Relaxed structures from a DFT study of SiH3Cl adsorbed on Si-terminated CoSi2(111) precovered with 6.3 CH2CHCH2 per nm²

They can include metastable forms and reference structures, such as a clean host or a free molecule. Learned potentials proposed many of the starting structures, and made any amorphous part.

A slab (C21ClCo36H38Si73), relaxed in rev-vdW-DF2 with the first 54 atoms held:
169
Lattice="11.3475 0 0 -5.6737 9.8272 0 0 0 32.5" pbc="T T F"
Si 0 2.184 6
Si 3.783 2.184 6
Si 7.565 2.184 6
Si -1.891 5.46 6
Si 1.891 5.46 6
Si 5.674 5.46 6
Si -3.782 8.735 6
Si 0 8.735 6
Si 3.783 8.735 6
Co 1.891 1.092 6.772
Co 5.674 1.092 6.772
Co 9.456 1.092 6.772
Co 0 4.368 6.772
Co 3.783 4.368 6.772
Co 7.565 4.368 6.772
Co -1.891 7.643 6.772
Co 1.891 7.643 6.772
Co 5.674 7.643 6.772
Si 0 0 7.544
Si 3.783 0 7.544
Si 7.565 0 7.544
Si -1.891 3.276 7.544
Si 1.891 3.276 7.544
Si 5.674 3.276 7.544
Si -3.783 6.552 7.544
Si 0 6.552 7.544
Si 3.783 6.552 7.544
Si 1.891 1.092 9.088
Si 5.674 1.092 9.088
Si 9.456 1.092 9.088
Si 0 4.368 9.088
Si 3.783 4.368 9.088
Si 7.565 4.368 9.088
Si -1.891 7.643 9.088
Si 1.891 7.643 9.088
Si 5.674 7.643 9.088
Co 0 0 9.861
Co 3.783 0 9.861
Co 7.565 0 9.861
Co -1.891 3.276 9.861
Co 1.891 3.276 9.861
Co 5.674 3.276 9.861
Co -3.783 6.552 9.861
Co 0 6.552 9.861
Co 3.783 6.552 9.861
Si 0 2.184 10.633
Si 3.783 2.184 10.633
Si 7.565 2.184 10.633
Si -1.891 5.46 10.633
Si 1.891 5.46 10.633
Si 5.674 5.46 10.633
Si -3.782 8.735 10.633
Si 0 8.735 10.633
Si 3.783 8.735 10.633
Si 1.866 3.25 12.144
Si -1.885 3.284 12.15
Si 5.661 3.256 12.132
Si 3.787 6.529 12.133
Si -5.658 9.81 12.148
Si -1.928 9.788 12.148
Si 1.897 9.813 12.12
Si -3.756 6.532 12.158
Si -0.041 6.507 12.16
Co -0.034 8.702 12.906
Co 3.74 2.147 13.001
Co 7.534 2.155 12.996
Co 1.86 5.426 12.984
Co 5.658 5.425 13.021
Co 3.762 8.706 12.995
Co -0.02 2.185 13.057
Co -1.9 5.446 13.134
Co -3.783 8.691 13.083
Si 5.653 1.054 13.483
Si 9.442 1.068 13.504
Si 3.764 4.351 13.526
Si 1.865 7.628 13.472
Si 5.657 7.62 13.536
Si 1.87 1.065 13.577
Si 7.555 4.338 13.553
Si 0.014 4.38 13.659
Si -1.846 7.655 13.698
Si 4.506 2.57 15.212
Si 0.555 9.047 15.197
Si 8.241 2.5 15.26
Si 0.717 2.59 15.314
Si 2.567 5.837 15.258
Si 6.358 5.811 15.302
Si 4.467 9.11 15.295
Si -1.239 5.837 15.439
Si -3.117 9.101 15.391
Co 2.554 8.072 15.528
Co 6.371 1.418 15.564
Co 2.627 1.488 15.644
Co 10.192 1.471 15.552
Co 4.473 4.756 15.623
Co 6.345 8.003 15.619
Co 8.244 4.68 15.663
Co 0.7 4.783 15.931
Co -1.262 8.007 16.033
Si 0.693 0.409 16.644
Si 8.238 0.379 16.609
Si 4.513 0.478 16.607
Si -1.275 3.564 16.596
Si 2.679 3.629 16.602
Si 6.331 3.614 16.624
Si 4.435 6.935 16.607
Si 0.789 7.002 16.6
Si -3.211 6.849 16.696
C 0.663 4.386 18.047
C -0.886 8.269 18.107
C -0.483 3.435 18.319
C 0.494 7.682 18.346
H 9.77 0.286 18.424
H -0.128 2.403 18.395
C 2.058 3.884 18.377
H 2.899 6.637 18.411
C -1.031 9.748 18.416
C 8.756 0.715 18.475
H 8.908 1.806 18.485
C 6.332 3.285 18.518
H 0.446 5.349 18.505
H 6.716 6.136 18.469
C 3.905 7.096 18.466
H 1.237 8.475 18.482
C -4.814 9.779 18.544
H 4.284 2.438 18.623
H 6.99 2.403 18.573
C -3.633 6.601 18.559
H -1.641 7.667 18.605
H 3.737 8.168 18.622
H 5.917 8.864 18.587
H -3.768 9.435 18.55
H 2.668 4.641 18.888
H -2.555 4.743 18.941
H 3.724 0.154 18.972
H 5.497 0.348 18.962
H 2.055 2.971 18.99
H 6.849 4.087 19.064
H -3.798 7.559 19.067
C 5.052 2.949 19.211
H -1.034 3.672 19.24
H 0.534 7.021 19.227
C -2.751 5.727 19.369
H 4.808 5.431 19.581
C 4.631 6.509 19.621
C 8.13 0.295 19.762
C 0.608 0.749 19.779
H 2.354 9.048 19.942
H -0.429 1.023 19.994
C 4.806 3.2 20.501
C -2.195 6.045 20.546
H 2.589 0.812 20.571
C 1.534 1.074 20.691
H 7.874 2.206 20.673
C 5.015 7.183 20.713
C 7.777 1.121 20.756
H 4.851 8.259 20.823
H 3.858 2.927 20.968
H -2.362 7.022 21.011
H 5.54 3.707 21.134
H -1.552 5.343 21.08
H 5.529 6.678 21.534
H 1.429 7.796 21.55
H 1.264 1.617 21.599
Cl 1.414 4.894 21.644
H 7.369 0.734 21.691
Si 1.571 6.736 22.581
H 2.891 6.816 23.256
H 0.466 6.837 23.573

A slab (C21ClCo36H38Si73), relaxed in rev-vdW-DF2 with the first 54 atoms held:
169
Lattice="11.3475 0 0 -5.6737 9.8272 0 0 0 32.5" pbc="T T F"
Si 0 2.184 6
Si 3.783 2.184 6
Si 7.565 2.184 6
Si -1.891 5.46 6
Si 1.891 5.46 6
Si 5.674 5.46 6
Si -3.782 8.735 6
Si 0 8.735 6
Si 3.783 8.735 6
Co 1.891 1.092 6.772
Co 5.674 1.092 6.772
Co 9.456 1.092 6.772
Co 0 4.368 6.772
Co 3.783 4.368 6.772
Co 7.565 4.368 6.772
Co -1.891 7.643 6.772
Co 1.891 7.643 6.772
Co 5.674 7.643 6.772
Si 0 0 7.544
Si 3.783 0 7.544
Si 7.565 0 7.544
Si -1.891 3.276 7.544
Si 1.891 3.276 7.544
Si 5.674 3.276 7.544
Si -3.783 6.552 7.544
Si 0 6.552 7.544
Si 3.783 6.552 7.544
Si 1.891 1.092 9.088
Si 5.674 1.092 9.088
Si 9.456 1.092 9.088
Si 0 4.368 9.088
Si 3.783 4.368 9.088
Si 7.565 4.368 9.088
Si -1.891 7.643 9.088
Si 1.891 7.643 9.088
Si 5.674 7.643 9.088
Co 0 0 9.861
Co 3.783 0 9.861
Co 7.565 0 9.861
Co -1.891 3.276 9.861
Co 1.891 3.276 9.861
Co 5.674 3.276 9.861
Co -3.783 6.552 9.861
Co 0 6.552 9.861
Co 3.783 6.552 9.861
Si 0 2.184 10.633
Si 3.783 2.184 10.633
Si 7.565 2.184 10.633
Si -1.891 5.46 10.633
Si 1.891 5.46 10.633
Si 5.674 5.46 10.633
Si -3.782 8.735 10.633
Si 0 8.735 10.633
Si 3.783 8.735 10.633
Si 1.866 3.25 12.144
Si -1.885 3.284 12.15
Si 5.662 3.256 12.132
Si 3.787 6.529 12.133
Si -5.658 9.81 12.148
Si -1.927 9.788 12.148
Si 1.897 9.813 12.12
Si -3.756 6.532 12.158
Si -0.04 6.507 12.16
Co -0.033 8.702 12.906
Co 3.74 2.148 13.001
Co 7.535 2.155 12.996
Co 1.86 5.426 12.984
Co 5.658 5.425 13.021
Co 3.762 8.707 12.995
Co -0.02 2.185 13.057
Co -1.9 5.446 13.135
Co -3.783 8.691 13.083
Si 5.653 1.054 13.483
Si 9.443 1.068 13.504
Si 3.764 4.351 13.526
Si 1.865 7.628 13.472
Si 5.657 7.62 13.536
Si 1.87 1.065 13.577
Si 7.555 4.338 13.553
Si 0.014 4.38 13.659
Si -1.846 7.655 13.698
Si 4.506 2.57 15.212
Si 0.555 9.047 15.197
Si 8.241 2.5 15.26
Si 0.718 2.59 15.314
Si 2.567 5.837 15.258
Si 6.359 5.811 15.302
Si 4.467 9.11 15.295
Si -1.238 5.838 15.439
Si -3.117 9.101 15.391
Co 2.554 8.072 15.528
Co 6.372 1.418 15.564
Co 2.628 1.489 15.644
Co 10.192 1.471 15.552
Co 4.474 4.756 15.623
Co 6.345 8.004 15.619
Co 8.244 4.681 15.664
Co 0.701 4.784 15.93
Co -1.262 8.008 16.033
Si 0.694 0.41 16.644
Si 8.238 0.379 16.61
Si 4.513 0.479 16.607
Si -1.274 3.565 16.596
Si 2.679 3.629 16.602
Si 6.331 3.614 16.624
Si 4.435 6.935 16.607
Si 0.789 7.003 16.6
Si -3.21 6.85 16.697
C 0.664 4.387 18.047
C -0.885 8.271 18.107
C -0.482 3.436 18.319
C 0.494 7.683 18.346
H 9.77 0.285 18.424
H -0.127 2.404 18.394
C 2.059 3.885 18.377
H 2.9 6.635 18.411
C -1.03 9.75 18.416
C 8.757 0.714 18.476
H 8.911 1.806 18.485
C 6.334 3.284 18.518
H 0.447 5.35 18.505
H 6.717 6.134 18.469
C 3.904 7.097 18.466
H 1.238 8.475 18.482
C -4.812 9.781 18.545
H 4.285 2.441 18.627
H 6.988 2.398 18.57
C -3.633 6.601 18.56
H -1.641 7.669 18.605
H 3.733 8.169 18.62
H 5.918 8.866 18.589
H -3.767 9.437 18.551
H 2.669 4.643 18.887
H -2.552 4.745 18.943
H 3.726 0.155 18.972
H 5.498 0.35 18.962
H 2.056 2.973 18.99
H 6.856 4.082 19.064
H -3.8 7.559 19.067
C 5.054 2.953 19.213
H -1.033 3.672 19.24
H 0.534 7.022 19.227
C -2.75 5.73 19.37
H 4.812 5.438 19.586
C 4.631 6.515 19.623
C 8.131 0.297 19.763
C 0.61 0.753 19.779
H 2.352 9.05 19.944
H -0.428 1.025 19.995
C 4.81 3.208 20.502
C -2.195 6.049 20.547
H 2.591 0.824 20.567
C 1.537 1.083 20.688
H 7.879 2.21 20.672
C 5.012 7.193 20.714
C 7.78 1.125 20.756
H 4.844 8.269 20.82
H 3.862 2.939 20.971
H -2.364 7.026 21.012
H 5.546 3.716 21.133
H -1.55 5.348 21.082
H 5.526 6.692 21.537
H 1.266 1.628 21.594
Cl 1.432 4.948 21.633
H 1.336 7.849 21.575
H 7.371 0.74 21.692
Si 1.543 6.784 22.59
H 2.876 6.906 23.232
H 0.461 6.831 23.609

A slab (C21ClCo36H38Si73), relaxed in rev-vdW-DF2 with the first 54 atoms held:
169
Lattice="11.3475 0 0 -5.6737 9.8272 0 0 0 32.5" pbc="T T F"
Si 0 2.184 6
Si 3.783 2.184 6
Si 7.565 2.184 6
Si -1.891 5.46 6
Si 1.891 5.46 6
Si 5.674 5.46 6
Si -3.782 8.735 6
Si 0 8.735 6
Si 3.783 8.735 6
Co 1.891 1.092 6.772
Co 5.674 1.092 6.772
Co 9.456 1.092 6.772
Co 0 4.368 6.772
Co 3.783 4.368 6.772
Co 7.565 4.368 6.772
Co -1.891 7.643 6.772
Co 1.891 7.643 6.772
Co 5.674 7.643 6.772
Si 0 0 7.544
Si 3.783 0 7.544
Si 7.565 0 7.544
Si -1.891 3.276 7.544
Si 1.891 3.276 7.544
Si 5.674 3.276 7.544
Si -3.783 6.552 7.544
Si 0 6.552 7.544
Si 3.783 6.552 7.544
Si 1.891 1.092 9.088
Si 5.674 1.092 9.088
Si 9.456 1.092 9.088
Si 0 4.368 9.088
Si 3.783 4.368 9.088
Si 7.565 4.368 9.088
Si -1.891 7.643 9.088
Si 1.891 7.643 9.088
Si 5.674 7.643 9.088
Co 0 0 9.861
Co 3.783 0 9.861
Co 7.565 0 9.861
Co -1.891 3.276 9.861
Co 1.891 3.276 9.861
Co 5.674 3.276 9.861
Co -3.783 6.552 9.861
Co 0 6.552 9.861
Co 3.783 6.552 9.861
Si 0 2.184 10.633
Si 3.783 2.184 10.633
Si 7.565 2.184 10.633
Si -1.891 5.46 10.633
Si 1.891 5.46 10.633
Si 5.674 5.46 10.633
Si -3.782 8.735 10.633
Si 0 8.735 10.633
Si 3.783 8.735 10.633
Si -1.885 3.284 12.15
Si 1.866 3.25 12.144
Si 5.662 3.257 12.132
Si 3.787 6.529 12.133
Si -5.658 9.81 12.148
Si -1.927 9.788 12.148
Si 1.897 9.814 12.12
Si -3.756 6.532 12.158
Si -0.04 6.508 12.16
Co -0.033 8.703 12.906
Co 3.74 2.148 13.001
Co 7.535 2.155 12.996
Co 1.86 5.427 12.985
Co 5.658 5.426 13.021
Co 3.762 8.707 12.995
Co -0.02 2.186 13.057
Co -1.9 5.447 13.134
Co -3.783 8.691 13.083
Si 5.653 1.054 13.483
Si 9.443 1.069 13.504
Si 3.764 4.352 13.526
Si 1.865 7.628 13.472
Si 5.657 7.621 13.536
Si 1.871 1.065 13.577
Si 7.555 4.339 13.553
Si 0.014 4.381 13.659
Si -1.846 7.656 13.698
Si 4.507 2.571 15.211
Si 0.556 9.048 15.197
Si 8.242 2.502 15.26
Si 0.718 2.591 15.313
Si 2.568 5.838 15.257
Si 6.359 5.812 15.302
Si 4.468 9.111 15.295
Si -1.238 5.838 15.439
Si -3.117 9.102 15.391
Co 2.555 8.073 15.527
Co 6.372 1.419 15.564
Co 2.628 1.489 15.643
Co 10.193 1.472 15.552
Co 4.474 4.757 15.623
Co 6.345 8.005 15.619
Co 8.245 4.682 15.663
Co 0.702 4.785 15.93
Co -1.262 8.009 16.033
Si 0.694 0.411 16.643
Si 8.239 0.381 16.609
Si 4.514 0.48 16.607
Si -1.274 3.566 16.596
Si 2.679 3.63 16.601
Si 6.331 3.615 16.624
Si 4.435 6.936 16.607
Si 0.789 7.004 16.6
Si -3.21 6.851 16.696
C 0.665 4.388 18.046
C -0.885 8.272 18.107
C -0.482 3.438 18.318
C 0.494 7.684 18.345
H 9.77 0.285 18.424
H -0.127 2.405 18.394
C 2.06 3.885 18.376
H 2.901 6.63 18.411
C -1.03 9.752 18.416
C 8.757 0.716 18.475
H 8.912 1.808 18.483
C 6.335 3.285 18.518
H 0.449 5.351 18.505
H 6.717 6.135 18.469
C 3.903 7.097 18.466
H 1.238 8.476 18.481
C -4.812 9.783 18.544
H 4.285 2.443 18.629
H 6.987 2.399 18.569
C -3.633 6.602 18.559
H -1.641 7.67 18.605
H 3.725 8.169 18.618
H 5.917 8.868 18.589
H -3.767 9.438 18.551
H 2.671 4.641 18.887
H -2.55 4.748 18.944
H 3.726 0.157 18.972
H 5.499 0.351 18.962
H 2.056 2.972 18.988
H 6.859 4.083 19.063
H -3.801 7.561 19.066
C 5.055 2.956 19.213
H -1.033 3.675 19.239
H 0.534 7.024 19.227
C -2.75 5.732 19.371
H 4.818 5.445 19.59
C 4.632 6.521 19.624
C 8.13 0.3 19.762
C 0.61 0.755 19.778
H 2.348 9.054 19.943
H -0.428 1.027 19.994
C 4.812 3.213 20.503
C -2.197 6.052 20.549
H 2.591 0.826 20.567
C 1.536 1.085 20.688
H 7.884 2.214 20.672
C 5.01 7.204 20.713
C 7.781 1.129 20.756
H 4.836 8.279 20.818
H 3.864 2.944 20.972
H -2.368 7.029 21.013
H 5.549 3.721 21.132
H -1.552 5.352 21.084
H 5.527 6.707 21.538
H 1.265 1.63 21.594
Cl 1.433 4.916 21.633
H 1.402 7.818 21.557
H 7.372 0.745 21.692
Si 1.565 6.754 22.581
H 2.887 6.85 23.251
H 0.464 6.83 23.578

A slab (C21ClCo36H38Si73), relaxed in rev-vdW-DF2 with the first 54 atoms held:
169
Lattice="11.3475 0 0 -5.6737 9.8272 0 0 0 32.5" pbc="T T F"
Si 0 2.184 6
Si 3.783 2.184 6
Si 7.565 2.184 6
Si -1.891 5.46 6
Si 1.891 5.46 6
Si 5.674 5.46 6
Si -3.782 8.735 6
Si 0 8.735 6
Si 3.783 8.735 6
Co 1.891 1.092 6.772
Co 5.674 1.092 6.772
Co 9.456 1.092 6.772
Co 0 4.368 6.772
Co 3.783 4.368 6.772
Co 7.565 4.368 6.772
Co -1.891 7.643 6.772
Co 1.891 7.643 6.772
Co 5.674 7.643 6.772
Si 0 0 7.544
Si 3.783 0 7.544
Si 7.565 0 7.544
Si -1.891 3.276 7.544
Si 1.891 3.276 7.544
Si 5.674 3.276 7.544
Si -3.783 6.552 7.544
Si 0 6.552 7.544
Si 3.783 6.552 7.544
Si 1.891 1.092 9.088
Si 5.674 1.092 9.088
Si 9.456 1.092 9.088
Si 0 4.368 9.088
Si 3.783 4.368 9.088
Si 7.565 4.368 9.088
Si -1.891 7.643 9.088
Si 1.891 7.643 9.088
Si 5.674 7.643 9.088
Co 0 0 9.861
Co 3.783 0 9.861
Co 7.565 0 9.861
Co -1.891 3.276 9.861
Co 1.891 3.276 9.861
Co 5.674 3.276 9.861
Co -3.783 6.552 9.861
Co 0 6.552 9.861
Co 3.783 6.552 9.861
Si 0 2.184 10.633
Si 3.783 2.184 10.633
Si 7.565 2.184 10.633
Si -1.891 5.46 10.633
Si 1.891 5.46 10.633
Si 5.674 5.46 10.633
Si -3.782 8.735 10.633
Si 0 8.735 10.633
Si 3.783 8.735 10.633
Si 1.866 3.249 12.145
Si -1.885 3.282 12.149
Si 5.661 3.255 12.133
Si 3.787 6.528 12.132
Si -5.658 9.811 12.148
Si -1.927 9.789 12.148
Si 1.896 9.812 12.12
Si -3.757 6.531 12.157
Si -0.04 6.507 12.159
Co -0.035 8.701 12.91
Co 3.741 2.148 13.004
Co 7.535 2.153 12.997
Co 1.86 5.426 12.983
Co 5.657 5.425 13.02
Co 3.762 8.706 12.994
Co -0.02 2.184 13.059
Co -1.9 5.443 13.131
Co -3.784 8.693 13.08
Si 5.654 1.054 13.486
Si 9.443 1.067 13.505
Si 3.763 4.352 13.528
Si 1.866 7.627 13.472
Si 5.658 7.62 13.532
Si 1.871 1.066 13.579
Si 7.554 4.337 13.551
Si 0.015 4.38 13.659
Si -1.851 7.652 13.691
Si 4.506 2.572 15.215
Si 0.567 9.051 15.197
Si 8.242 2.498 15.262
Si 0.715 2.592 15.317
Si 2.564 5.834 15.259
Si 6.358 5.81 15.298
Si 4.472 9.109 15.293
Si -1.24 5.836 15.433
Si -3.112 9.107 15.386
Co 2.56 8.07 15.526
Co 6.373 1.419 15.569
Co 2.626 1.495 15.648
Co 10.192 1.468 15.556
Co 4.472 4.756 15.626
Co 6.352 8.004 15.612
Co 8.243 4.678 15.661
Co 0.695 4.784 15.935
Co -1.255 8.008 16.016
Si 0.697 0.408 16.641
Si 8.249 0.378 16.62
Si 4.513 0.478 16.601
Si -1.28 3.562 16.596
Si 2.675 3.636 16.617
Si 6.33 3.616 16.624
Si 4.442 6.935 16.599
Si 0.791 7.003 16.597
Si -3.207 6.849 16.687
C 0.637 4.399 18.05
C -0.882 8.267 18.093
C -0.493 3.427 18.317
C 0.502 7.693 18.338
H -0.12 2.4 18.377
C 2.039 3.924 18.391
H 2.914 6.698 18.416
C -1.042 9.742 18.407
H 9.773 0.313 18.457
C 8.743 0.701 18.502
H 8.85 1.798 18.535
C 6.322 3.289 18.519
H 0.394 5.361 18.5
H 6.731 6.126 18.463
C 3.938 7.113 18.459
H 1.237 8.495 18.458
H -3.771 9.401 18.531
C -4.805 9.774 18.538
H 4.276 2.433 18.611
H 6.979 2.406 18.573
C -3.621 6.597 18.551
H -1.634 7.654 18.582
H 3.817 8.191 18.616
H 5.902 8.877 18.593
H 3.704 0.138 18.949
H 2.64 4.702 18.88
H 5.475 0.345 18.966
H 2.047 3.025 19.025
H -2.558 4.736 18.967
H 6.837 4.089 19.07
H -3.793 7.556 19.055
C 5.038 2.95 19.203
H -1.047 3.64 19.242
H 0.553 7.049 19.232
C -2.733 5.736 19.367
H 4.796 5.415 19.558
C 4.655 6.497 19.605
C 8.104 0.222 19.762
C 0.661 0.76 19.77
H 2.424 8.97 19.938
H -0.36 1.084 19.995
H 2.653 0.745 20.538
C 4.781 3.203 20.49
C -2.15 6.086 20.521
C 7.614 1.003 20.735
C 1.613 1.055 20.666
H 7.611 2.092 20.665
C 5.075 7.153 20.693
H 4.948 8.234 20.804
H 3.831 2.925 20.95
H -2.295 7.08 20.956
H 5.508 3.715 21.128
H -1.507 5.396 21.069
H 5.579 6.631 21.509
H 7.187 0.568 21.64
H 1.379 1.629 21.564
Cl -1.134 2.89 22.498
H 4.603 9.806 22.603
Si 9.979 1.102 23.525
H 8.58 1.033 24.022
H -0.414 1.115 24.664
